lead phosphate(100) surface (space group C2/c), outermost layer half a layer of Pb, subsurface O, from the bulk band edges
functional: r²SCAN
ionization energy: 5.6 eV

Gd2Si2O7 (space group Pnma), (100) surface, ending in 2 O over Si, from the bulk band edges
functional: r²SCAN
electron affinity: 3.2 eV

AlSnSbO6 (space group P-31c), Mg_Al defect
functional: DD-RSH-CAM
remark: further charges may be stable
transition level above valence band (0/-1): 2.03 eV
transition level below conduction band (0/-1): 2.95 eV

C4H4CdN4O6 (space group P21/c)
functional: HSE06
calculated layer band gap: 3.96 eV

Ba4GeSiS8(100) surface (space group Pmc21), outermost layer S, subsurface Ba2SiS2, from the bulk band edges
functional: r²SCAN+rVV10
ionization energy: 5.9 eV

La3CrWO6S3 (space group P63/m), Vac_Cr^0 defect, Cr-rich
functional: r²SCAN
defect formation energy: 4.6 eV

Ti5Al2C3 (space group R-3m), dilute Co dopant
functional: r²SCAN
remark: it replaces Al
heat of solution at saturation: 1.79 eV
change of volume: -3.0 Å³ per solute atom
solute moment: 1.9 μB

GeSi3O8 (space group P3221), N_O defect, Wyckoff position 6c at (0.06, 0.85, 0.56), growth conditions giving the defect its lowest formation energy
functional: r²SCAN with HSE06 band edges
remark: further charges may be stable
formation energy with Fermi level in mid gap: 3.12 eV

Cd2GeSiP4 (space group I-4), Cr_Ge defect
functional: r²SCAN with HSE06 band edges
emission width at 300 K (hole capture at charge -1): 0.25 eV

CdInSbTe (space group R3m), C_Sb defect, at the defect's most favorable μ limit
functional: r²SCAN+rVV10 with HSE06 band edges
formation energy with Fermi level at valence band top (charge 0): 3.35 eV
formation energy with Fermi level at valence band top (charge -1): 3.38 eV

SrCuTeF (space group P4/nmm), Tb on Sr's site
functional: r²SCAN with HSE06 band edges
remark: 4f levels left out
transition level above valence band (+1/0): 1.62 eV
transition level below conduction band (+1/0): 0.92 eV
transition level above valence band (0/-1): 1.99 eV
transition level below conduction band (0/-1): 0.56 eV

perovskite-type SmRh3B(110) surface, outermost layer half a layer of Rh, subsurface SmRhB
functional: r²SCAN
outer atoms move out from slab middle (Rh): -0.21 Å

zircon-type hafnium silicate, Ag_i migration, 1+ charge state
functional: r²SCAN
remark: this method missed its lab check
migration barrier (along [0 0 1]): 0.03 eV

HP-clinoenstatite magnesium metasilicate(110) surface, outermost layer O, subsurface Mg
functional: r²SCAN
surface energy: 1.1 J/m2

half-Heusler TaRuSb, C_Sb defect
functional: r²SCAN with HSE06 band edges
zero phonon line (electron capture at charge 0): 0.72 eV
relaxation energy (electron capture at charge 0): 0.25 eV
mean phonon energy (electron capture at charge 0): 23 meV
lower bound on the Huang Rhys factor (electron capture at charge 0): 10.6
classical barrier to nonradiative capture (electron capture at charge 0): 0.22 eV
emission peak if radiative (electron capture at charge 0): 0.47 eV

PrAlGe(001) surface (space group I41md), outermost layer half a layer of Pr, subsurface Ge
functional: r²SCAN
work function: 2.9 eV

kesterite Ag2ZnGeS4 (space group I-4), Ag_Zn defect
functional: HSE06
transition level above valence band (0/-1): 0.50 eV
transition level below conduction band (0/-1): 1.65 eV

CsOH (space group Pnma), S on O's site
functional: r²SCAN with HSE06 band edges
remark: further charges may be stable
zero phonon line (electron capture at charge +2): 3.98 eV
relaxation energy (electron capture at charge +2): 2.46 eV
mean phonon energy (electron capture at charge +2): 47 meV
lower bound on the Huang Rhys factor (electron capture at charge +2): 52.3
classical barrier to nonradiative capture (electron capture at charge +2): 0.24 eV
emission peak if radiative (electron capture at charge +2): 1.52 eV

SrAgTeF (space group P4/nmm), neutral Te vacancy, Te-rich
functional: r²SCAN
unrelaxed formation energy: 3.05 eV
change of net moment: 0.0 μB

Ag2CuTaTe4(001) surface (space group P-42m), outermost layer half a layer of Cu, subsurface 2 Te
functional: r²SCAN+rVV10
outer atoms move out from slab middle (Cu): -0.39 Å

lakargiite (calcium zirconate), Vac_Ca defect
functional: HSE06
remark: further charges may be stable
transition level above valence band (+4/+3): 0.27 eV
transition level below conduction band (+4/+3): 5.39 eV
transition level above valence band (+3/+2): 0.66 eV
transition level below conduction band (+3/+2): 5.00 eV
transition level above valence band (+2/-2): 1.30 eV
transition level below conduction band (+2/-2): 4.36 eV

ZnBe2S3 (space group Fdd2), H_i defect
functional: r²SCAN with HSE06 band edges
zero phonon line (electron capture at charge 0): 2.29 eV
relaxation energy (electron capture at charge 0): 1.12 eV
mean phonon energy (electron capture at charge 0): 41 meV
lower bound on the Huang Rhys factor (electron capture at charge 0): 27.4
classical barrier to nonradiative capture (electron capture at charge 0): 0.30 eV
emission peak if radiative (electron capture at charge 0): 1.17 eV

Mn2Al3(100) surface (space group P4132), outermost layer half a layer of Al, subsurface Mn
functional: r²SCAN
work function: 4.2 eV

double perovskite Sr2InTaO6, Li_Sr defect
functional: r²SCAN with HSE06 band edges
unpaired electrons (charge +1): 0.00
unpaired electrons (charge 0): 1
unpaired electrons (charge -1): 0.00

monoclinic zirconia (space group P21/c), N_O defect
functional: HSE06
metastable transition level above valence band (+4/+3): 1.65 eV
metastable transition level below conduction band (+4/+3): 3.56 eV
metastable transition level above valence band (+3/+2): 1.32 eV
metastable transition level below conduction band (+3/+2): 3.89 eV
metastable transition level above valence band (+2/+1): 1.93 eV
metastable transition level below conduction band (+2/+1): 3.27 eV

holmium nickelate perovskite(121) surface (space group Pnma), outermost layer O, subsurface 4 O and Ho
functional: r²SCAN
surface energy: 1.8 J/m2

diamond (carbon), P_C-Vac_C associate
functional: HSE06
net spin moment (charge +1): 2 μB
net spin moment (charge 0): 1 μB
net spin moment (charge -1): 0 μB

Sr5SeS4(101) surface (space group C2/m), outermost layer Sr5SeS4, subsurface Sr5SeS4
functional: r²SCAN+rVV10
outer atoms move out from slab middle (Sr): -0.06 Å
outer atoms move out from slab middle (S): -0.01 Å
outer atoms move out from slab middle (Se): 0.09 Å

copper sulfate(010) surface (space group Pnma), outermost layer half a layer of Cu, subsurface O
functional: r²SCAN
filled surface states above valence top: 0.18 eV
empty surface states below conduction bottom: 0.54 eV
tensile surface stress averaged over directions: 0.0 N/m

calcium tungstate (space group I41/a), H_i defect, at the defect's most favorable μ limit
functional: r²SCAN with HSE06 band edges
remark: further charges may be stable
formation energy with Fermi level at valence band top (charge +1): -1.80 eV
formation energy with Fermi level at valence band top (charge 0): 2.42 eV
formation energy with Fermi level at valence band top (charge -1): 6.54 eV

LaInGeS4 (space group P21), Al_Ge defect
functional: HSE06
remark: further charges may be stable
transition level above valence band (+1/-1): 0.51 eV
transition level below conduction band (+1/-1): 1.66 eV

monoclinic HfO2 (space group P21/c), Si on Hf's site next to Y on Hf's site
functional: r²SCAN
binding energy (positive if they attract) (Si_Hf(+1) + Y_Hf(-1) → Si_Hf–Y_Hf(0)): 0.72 eV
binding energy (positive if they attract) (Si_Hf(0) + Y_Hf(-1) → Si_Hf–Y_Hf(-1)): 0.42 eV